{"formula": "BHI2(a) → BHI(a) + I(a) on the Mo(321) facet", "xc": "harmonic transition-state theory on r2SCAN+rVV10//rev-vdW-DF2", "remark": "the same calculation in rev-vdW-DF2 missed its lab check on barriers; no saddle, as the path falls straight to the products; further bonds break past the saddle", "log10 of the forward rate constant in s⁻¹ (200 °C)": 12.8, "log10 of the forward rate constant in s⁻¹ (300 °C)": 12.7, "log10 of the forward rate constant in s⁻¹ (400 °C)": 12.7, "log10 of the backward rate constant in s⁻¹ (300 °C, per site at unit coverages)": -17.7, "log10 of the reaction probability per collision from the gas (300 °C)": 0.0}
{"formula": "reaction MoH2Cp2* → MoHCp2* + H* on Si-terminated Mo3Si(110)", "xc": "harmonic transition-state theory on r2SCAN+rVV10//rev-vdW-DF2", "remark": "the same calculation in rev-vdW-DF2 missed its lab check on barriers", "log10 of the forward rate constant in s⁻¹ (200 °C)": 10.0, "log10 of the forward rate constant in s⁻¹ (300 °C)": 10.7, "log10 of the forward rate constant in s⁻¹ (400 °C)": 11.2, "log10 of the backward rate constant in s⁻¹ (300 °C, per site at unit coverages)": 9.4, "log10 of the reaction probability per collision from the gas (300 °C)": 0.0}
{"formula": "the reaction Co(C2H5)Cl* → CoCl* + C2H5* on Co(0001)", "xc": "harmonic transition-state theory on r2SCAN+rVV10//rev-vdW-DF2", "remark": "the same calculation in rev-vdW-DF2 missed its lab check on barriers", "log10 of the forward rate constant in s⁻¹ (200 °C)": 8.0, "log10 of the forward rate constant in s⁻¹ (300 °C)": 8.9, "log10 of the forward rate constant in s⁻¹ (400 °C)": 9.5, "log10 of the backward rate constant in s⁻¹ (300 °C, per site at unit coverages)": 8.5}
{"formula": "the reaction C2* → 2 C* on Al/Sc-terminated Al3Sc(111)", "xc": "harmonic transition-state theory on RPBE//rev-vdW-DF2", "remark": "the surface itself rearranges", "log10 of the forward rate constant in s⁻¹ (200 °C)": -1.8, "log10 of the forward rate constant in s⁻¹ (300 °C)": 0.8, "log10 of the forward rate constant in s⁻¹ (400 °C)": 2.7}
{"formula": "CH3NCH2(a) → CH3NCH(a) + H(a) on the (110) face of CsCl-prototype RuSi terminated by both Ru and Si", "xc": "harmonic transition-state theory on r2SCAN+rVV10//rev-vdW-DF2", "remark": "the same calculation in rev-vdW-DF2 missed its lab check on barriers", "log10 of the forward rate constant in s⁻¹ (200 °C)": 8.2, "log10 of the forward rate constant in s⁻¹ (300 °C)": 9.2, "log10 of the forward rate constant in s⁻¹ (400 °C)": 9.9, "log10 of the backward rate constant in s⁻¹ (300 °C, per site at unit coverages)": 8.1, "log10 of the reaction probability per collision from the gas (300 °C)": 0.0}
{"formula": "reaction Ti(N(CH3)2)2* → Ti(CH3NCH2)(N(CH3)2)* + H* on Si-terminated TiSi(210) (axes b < c < a)", "xc": "harmonic transition-state theory on optB88-vdW//rev-vdW-DF2", "remark": "the same calculation in rev-vdW-DF2 missed its lab check on barriers; the barrier may be too low, as DFT didn't follow the whole path", "log10 of the forward rate constant in s⁻¹ (200 °C)": 6.7, "log10 of the forward rate constant in s⁻¹ (300 °C)": 7.8, "log10 of the forward rate constant in s⁻¹ (400 °C)": 8.6, "log10 of the backward rate constant in s⁻¹ (300 °C, per site at unit coverages)": 7.8}
{"formula": "PF3* dissociation to PF2* + F* on the IrAl(110) surface exposing both Al and Ir", "xc": "harmonic transition-state theory on RPBE//rev-vdW-DF2", "remark": "no saddle, as the path falls straight to the products", "log10 of the forward rate constant in s⁻¹ (200 °C)": 7.6, "log10 of the forward rate constant in s⁻¹ (300 °C)": 8.5, "log10 of the forward rate constant in s⁻¹ (400 °C)": 9.1, "log10 of the backward rate constant in s⁻¹ (300 °C, per site at unit coverages)": 7.0, "log10 of the reaction probability per collision from the gas (300 °C)": 0.0}
{"formula": "the reaction CHCHCCH* → CHCHCC* + H* on Ru(10-15)", "xc": "harmonic transition-state theory on optB88-vdW//rev-vdW-DF2", "remark": "the same calculation in rev-vdW-DF2 missed its lab check on barriers", "log10 of the forward rate constant in s⁻¹ (200 °C)": 8.5, "log10 of the forward rate constant in s⁻¹ (300 °C)": 9.4, "log10 of the forward rate constant in s⁻¹ (400 °C)": 10.0, "log10 of the backward rate constant in s⁻¹ (300 °C, per site at unit coverages)": 6.1}
{"formula": "elementary step CH3CH2CHC* + * → CH3CHCHC* + H* on C54-TiSi2(111) with Si termination", "xc": "harmonic transition-state theory on rev-vdW-DF2", "remark": "this method missed its lab check on barriers", "log10 of the forward rate constant in s⁻¹ (200 °C)": 2.4, "log10 of the forward rate constant in s⁻¹ (300 °C)": 4.1, "log10 of the forward rate constant in s⁻¹ (400 °C)": 5.4, "log10 of the backward rate constant in s⁻¹ (300 °C, per site at unit coverages)": 5.8}
{"formula": "SiCl4(a) → SiCl3(a) + Cl(a) on the Ir(111) facet", "xc": "harmonic transition-state theory on RPBE//rev-vdW-DF2", "remark": "the saddle is mainly another motion than the bond's breaking; the reactant is unbound in this method, so this means little", "log10 of the forward rate constant in s⁻¹ (200 °C)": 0.9, "log10 of the forward rate constant in s⁻¹ (300 °C)": 2.9, "log10 of the forward rate constant in s⁻¹ (400 °C)": 4.3}
{"formula": "NO* dissociation to N* and O* on the Si-terminated NiSi2(111) surface", "xc": "harmonic transition-state theory on optB88-vdW//rev-vdW-DF2", "remark": "the same calculation in rev-vdW-DF2 missed its lab check on barriers; the surface itself rearranges", "log10 of the forward rate constant in s⁻¹ (200 °C)": 10.0, "log10 of the forward rate constant in s⁻¹ (300 °C)": 10.7, "log10 of the forward rate constant in s⁻¹ (400 °C)": 11.1}
{"formula": "dissociation of adsorbed cyclo[C(CH2CH3)(SiCl)CHCHCHCH] into adsorbed EtCp and SiCl on the Si-terminated IrSi(011) surface (lattice parameters b < a < c)", "xc": "harmonic transition-state theory on optB88-vdW//rev-vdW-DF2", "remark": "the same calculation in rev-vdW-DF2 missed its lab check on barriers", "log10 of the forward rate constant in s⁻¹ (200 °C)": 6.9, "log10 of the forward rate constant in s⁻¹ (300 °C)": 8.0, "log10 of the forward rate constant in s⁻¹ (400 °C)": 8.7, "log10 of the backward rate constant in s⁻¹ (300 °C, per site at unit coverages)": 7.8}
{"formula": "cleavage of iodine from surface-bound CH3I, with CH3 and I both staying adsorbed, on tetragonal MoSi2(112) terminated by silicon", "xc": "harmonic transition-state theory on r2SCAN+rVV10//rev-vdW-DF2", "remark": "the same calculation in rev-vdW-DF2 missed its lab check on barriers", "log10 of the forward rate constant in s⁻¹ (200 °C)": 6.3, "log10 of the forward rate constant in s⁻¹ (300 °C)": 7.3, "log10 of the forward rate constant in s⁻¹ (400 °C)": 8.0, "log10 of the backward rate constant in s⁻¹ (300 °C, per site at unit coverages)": -12.0, "log10 of the reaction probability per collision from the gas (300 °C)": -2.8}
{"formula": "surface step Rh(CH3C(O)CHC(CH2)O)(CO)2* → Rh(CO)2* + CH3C(O)CHC(CH2)O* on the Rh(111) surface", "xc": "harmonic transition-state theory on r2SCAN+rVV10//rev-vdW-DF2", "remark": "the same calculation in rev-vdW-DF2 missed its lab check on barriers; DFT didn't follow the whole path; the slab's lower magnetic state isn't used", "log10 of the forward rate constant in s⁻¹ (200 °C)": 2.4, "log10 of the forward rate constant in s⁻¹ (300 °C)": 4.4, "log10 of the forward rate constant in s⁻¹ (400 °C)": 5.8, "log10 of the backward rate constant in s⁻¹ (300 °C, per site at unit coverages)": 6.6}
{"formula": "surface reaction Mo(NH3)F6(ads) → Mo(NH2)(HF)F5(ads) on Mo/N-terminated β-Mo2N(001)", "xc": "harmonic transition-state theory on RPBE//rev-vdW-DF2", "remark": "the program warned about an electronic state; only an estimate, as no saddle converged", "log10 of the forward rate constant in s⁻¹ (200 °C)": -3.3, "log10 of the forward rate constant in s⁻¹ (300 °C)": -0.3, "log10 of the forward rate constant in s⁻¹ (400 °C)": 1.8, "log10 of the backward rate constant in s⁻¹ (300 °C)": 7.0}
{"formula": "H2O* dissociation to OH* and H* on the Al/Ni-terminated NiAl(110) surface at a preadsorbed O coverage of 10.7 nm⁻²", "case": "periodic surface cell of 0.94 square nanometres", "xc": "harmonic transition-state theory on optB88-vdW//rev-vdW-DF2", "remark": "the same calculation in rev-vdW-DF2 missed its lab check on clean surfaces' barriers; the surface itself rearranges; the barrier may be too high, as the path starts above the reactants' lowest state", "log10 of the forward rate constant in s⁻¹ (200 °C)": 2.5, "log10 of the forward rate constant in s⁻¹ (300 °C)": 4.3, "log10 of the forward rate constant in s⁻¹ (400 °C)": 5.6}
{"formula": "the reaction AlCpCl2* → AlCpCl* + Cl* on Al-terminated Al3Ti(110)", "xc": "harmonic transition-state theory on optB88-vdW//rev-vdW-DF2", "remark": "the same calculation in rev-vdW-DF2 missed its lab check on barriers", "log10 of the forward rate constant in s⁻¹ (200 °C)": 11.1, "log10 of the forward rate constant in s⁻¹ (300 °C)": 11.4, "log10 of the forward rate constant in s⁻¹ (400 °C)": 11.7, "log10 of the backward rate constant in s⁻¹ (300 °C, per site at unit coverages)": 12.6, "log10 of the reaction probability per collision from the gas (300 °C)": 0.0}
{"formula": "WBr4(a) → WBr3(a) + Br(a) on the W(110) facet", "xc": "harmonic transition-state theory on RPBE//rev-vdW-DF2", "remark": "the barrier may be too low, as DFT didn't follow the whole path; a reactant or product has no intact minimum", "log10 of the forward rate constant in s⁻¹ (200 °C)": 11.1, "log10 of the forward rate constant in s⁻¹ (300 °C)": 11.3, "log10 of the forward rate constant in s⁻¹ (400 °C)": 11.5}
{"formula": "AlClF2* → AlClF* + F* on the Al-terminated Al3Ta(110) surface", "xc": "harmonic transition-state theory on r2SCAN+rVV10//rev-vdW-DF2", "remark": "the same calculation in rev-vdW-DF2 missed its lab check on barriers", "log10 of the forward rate constant in s⁻¹ (200 °C)": 4.0, "log10 of the forward rate constant in s⁻¹ (300 °C)": 5.6, "log10 of the forward rate constant in s⁻¹ (400 °C)": 6.7, "log10 of the backward rate constant in s⁻¹ (300 °C, per site at unit coverages)": 13.0, "log10 of the reaction probability per collision from the gas (300 °C)": 0.0}
{"formula": "surface reaction CH2CCC_ads → CH2C_ads + C2_ads at the Co/Si-terminated (100) surface of CoSi", "xc": "harmonic transition-state theory on RPBE//rev-vdW-DF2", "log10 of the forward rate constant in s⁻¹ (200 °C)": -0.1, "log10 of the forward rate constant in s⁻¹ (300 °C)": 2.3, "log10 of the forward rate constant in s⁻¹ (400 °C)": 3.9, "log10 of the backward rate constant in s⁻¹ (300 °C, per site at unit coverages)": 7.4}
{"formula": "the reaction Al(CH3CH(CH2)CH3)3* → Al(CH3CH(CH2)CH3)2* + CH3CH(CH2)CH3* on Al-terminated θ-CuAl2(001) precovered with 1.1 acac per nm²", "case": "1.83 nm² cell, acac: acetylacetonate", "xc": "harmonic transition-state theory on rev-vdW-DF2", "remark": "this method missed its lab check on clean surfaces' barriers; the surface itself rearranges; the barrier may be too high, as the path starts above the reactants' lowest state; the layer rearranges into a higher form than its reference, and a lower one may exist; may be too fast, as any rise to the separated fragments isn't counted", "log10 of the forward rate constant in s⁻¹ (200 °C)": 6.6, "log10 of the forward rate constant in s⁻¹ (300 °C)": 7.6, "log10 of the forward rate constant in s⁻¹ (400 °C)": 8.3}
{"formula": "the reaction CH3CH2CH3* → CH3CH2CH2* + H* on Ni(111)", "xc": "harmonic transition-state theory on r2SCAN+rVV10//rev-vdW-DF2", "remark": "the same calculation in rev-vdW-DF2 missed its lab check on barriers", "log10 of the forward rate constant in s⁻¹ (200 °C)": 4.5, "log10 of the forward rate constant in s⁻¹ (300 °C)": 5.8, "log10 of the forward rate constant in s⁻¹ (400 °C)": 6.7, "log10 of the backward rate constant in s⁻¹ (300 °C, per site at unit coverages)": 6.1, "log10 of the reaction probability per collision from the gas (300 °C)": -5.6}
{"formula": "CH3CH2CH(a) → CH3CH2C(a) + H(a) on the Pt(111) facet", "xc": "harmonic transition-state theory on RPBE//rev-vdW-DF2", "remark": "the saddle has no imaginary mode on a rigid slab; the saddle is mainly another motion than the bond's breaking", "log10 of the forward rate constant in s⁻¹ (200 °C)": 10.1, "log10 of the forward rate constant in s⁻¹ (300 °C)": 10.5, "log10 of the forward rate constant in s⁻¹ (400 °C)": 10.8, "log10 of the backward rate constant in s⁻¹ (300 °C, per site at unit coverages)": 2.8}
{"formula": "fragmentation Ta(NH2)F5(a) → TaF5(a) + NH2(a) on (10-11)-oriented ε-TaN with nitrogen termination", "xc": "harmonic transition-state theory on optB88-vdW//rev-vdW-DF2", "remark": "the same calculation in rev-vdW-DF2 missed its lab check on barriers; a bond is so stretched that an adsorbate may be little more than its pieces; the barrier may be far too high, as the path may not begin at the reactant's lowest pose", "log10 of the forward rate constant in s⁻¹ (200 °C)": 4.2, "log10 of the forward rate constant in s⁻¹ (300 °C)": 6.0, "log10 of the forward rate constant in s⁻¹ (400 °C)": 7.2}
{"formula": "ALD surface step H2O* + Cl* → HCl* + OH* on the Ni-terminated δ-Ni2Si(100) slab (b < a < c convention)", "xc": "harmonic transition-state theory on optB88-vdW//rev-vdW-DF2", "remark": "the same calculation in rev-vdW-DF2 missed its lab check on barriers; a lower minimum lies just before the saddle", "log10 of the forward rate constant in s⁻¹ (200 °C, per site at unit coverages)": 5.5, "log10 of the forward rate constant in s⁻¹ (300 °C, per site at unit coverages)": 6.8, "log10 of the forward rate constant in s⁻¹ (400 °C, per site at unit coverages)": 7.5}
{"formula": "the reaction SiCl(CH3)2* → SiClCH3* + CH3* on Cu(111)", "xc": "harmonic transition-state theory on r2SCAN+rVV10//rev-vdW-DF2", "remark": "the same calculation in rev-vdW-DF2 missed its lab check on barriers", "log10 of the forward rate constant in s⁻¹ (200 °C)": 0.4, "log10 of the forward rate constant in s⁻¹ (300 °C)": 2.6, "log10 of the forward rate constant in s⁻¹ (400 °C)": 4.1, "log10 of the backward rate constant in s⁻¹ (300 °C, per site at unit coverages)": 8.4}
{"formula": "CH2NH2* dissociation to CH2NH* + H* on the NiSi(111) surface exposing both Ni and Si", "xc": "harmonic transition-state theory on rev-vdW-DF2", "remark": "this method missed its lab check on barriers", "log10 of the forward rate constant in s⁻¹ (200 °C)": 7.3, "log10 of the forward rate constant in s⁻¹ (300 °C)": 8.2, "log10 of the forward rate constant in s⁻¹ (400 °C)": 8.9, "log10 of the backward rate constant in s⁻¹ (300 °C, per site at unit coverages)": 2.3}
{"formula": "reaction H2* → 2 H* on Si-terminated HfSi(210) (axes b < c < a)", "xc": "harmonic transition-state theory on rev-vdW-DF2", "remark": "this method missed its lab check on barriers", "log10 of the forward rate constant in s⁻¹ (200 °C)": 7.4, "log10 of the forward rate constant in s⁻¹ (300 °C)": 8.3, "log10 of the forward rate constant in s⁻¹ (400 °C)": 8.9, "log10 of the backward rate constant in s⁻¹ (300 °C, per site at unit coverages)": 7.7, "log10 of the reaction probability per collision from the gas (300 °C)": -3.3}
{"formula": "dissociation of adsorbed W(CH3)5 into adsorbed W(CH3)4 and CH3 on the Si-terminated (112) surface of tetragonal WSi2", "xc": "harmonic transition-state theory on rev-vdW-DF2", "remark": "this method missed its lab check on barriers; further bonds break past the saddle", "log10 of the forward rate constant in s⁻¹ (200 °C)": 12.3, "log10 of the forward rate constant in s⁻¹ (300 °C)": 12.5, "log10 of the forward rate constant in s⁻¹ (400 °C)": 12.6, "log10 of the backward rate constant in s⁻¹ (300 °C, per site at unit coverages)": -7.6}
{"formula": "the reaction SiH3SiH2SiH2* → SiH2SiH2* + SiH3* on Si-terminated MnP-type RhSi(011) (axes b < a < c)", "xc": "harmonic transition-state theory on RPBE//rev-vdW-DF2", "log10 of the forward rate constant in s⁻¹ (200 °C)": 6.1, "log10 of the forward rate constant in s⁻¹ (300 °C)": 7.3, "log10 of the forward rate constant in s⁻¹ (400 °C)": 8.2, "log10 of the backward rate constant in s⁻¹ (300 °C, per site at unit coverages)": 0.1}